DFT results

MgZn2S3 (Cmc21) by r2SCAN meta-GGA → distance to the next valence band 0.00 eV
monoclinic Ca2CrO4 (C2, #5) by r2SCAN+U → electrons per atom (filled shells, Cr 3d) 4.0, band centre from the valence band top (filled shells, Cr 3d) -3.43 eV, electrons per atom (filled shells, O 2p) 5.1, band centre from the valence band top (filled shells, O 2p) -2.81 eV
orthorhombic Mg5NbRh6 (Cmmm, #65) by r2SCAN meta-GGA → electrons per atom (filled shells, Nb 4d) 4.0, band centre from the Fermi level (filled shells, Nb 4d) -3.30 eV, electrons per atom (filled shells, Rh 4d) 8.7, band centre from the Fermi level (filled shells, Rh 4d) -2.26 eV
tetragonal Ca2AlO3Cl (P4/nmm, #129) by r2SCAN+rVV10 → mean Bader basin volume (Ca) 11.6 Å³, mean Bader basin volume (Al) 3.3 Å³, mean Bader basin volume (O) 13.6 Å³, mean Bader basin volume (Cl) 26.8 Å³
monoclinic Y4SiTeSe2 (P2/m, #10) by r2SCAN+rVV10 → interband ε2 (3 eV) 6.1, interband ε2 (5 eV) 8.4
orthorhombic Ba3AlP3 (Cmce, #64) by r2SCAN+rVV10 → electron mass (along c) 0.48 m_e, electron mass (along a) 1.1 m_e, electron mass (along b) 1.1 m_e
monoclinic KTbP2O7·2H2O (P2_1/c, #14) by r2SCAN shifted to the HSE06 gap → refractive index at long wavelengths 1.56, electronic permittivity 2.43, refractive index at 589 nm 1.57, birefringence at long wavelengths 0.017, birefringence at 589 nm 0.017, Abbe number 77
monoclinic Mn6(PO4)4·H2O (Cc, #9) by r2SCAN+U → electrons per atom (filled shells, Mn 3d) 5.2, band centre from the valence band top (filled shells, Mn 3d) -2.28 eV, electrons per atom (filled shells, H 1s) 0.4, band centre from the valence band top (filled shells, H 1s) -8.24 eV, electrons per atom (filled shells, P 3p) 1.0, band centre from the valence band top (filled shells, P 3p) -6.35 eV
hexagonal ThRhSn (P-62m, #189) by r2SCAN meta-GGA → electrons per atom (filled shells, Sn 5s) 1.3, band centre from the Fermi level (filled shells, Sn 5s) -8.08 eV, electrons per atom (filled shells, Sn 5p) 2.7, band centre from the Fermi level (filled shells, Sn 5p) -3.14 eV
cubic SrCu4Sn12 (Im-3, #204) by r2SCAN meta-GGA → unscreened plasma energy of free electrons 4.03 eV, lowest plasmon 13.61 eV, plasmonic quality −ε1/ε2 at 633 nm 0.87, sunlight absorbed by an opaque piece 25 %, daylight through a 10 nm film 16 %, mean interband ε2 from 800 to 2500 nm 73
orthorhombic NiPtGa (Pnma, #62) by r2SCAN meta-GGA → shear modulus 47.5 GPa, Young's modulus 132 GPa, Poisson ratio 0.39, density 13.5 g/cm³, hydrostatic bulk modulus 200 GPa, universal anisotropy index 1.7
RbBiOsO6 (P312) by r2SCAN meta-GGA → volume 18.3 Å³ per atom